Formula	Symmetry	Functional	Electron effective mass in the ab plane [m0]	m_e*[001] [m0]
rhombohedral ScGaO3	R-3, #148	r2SCAN meta-GGA	2.1	3.6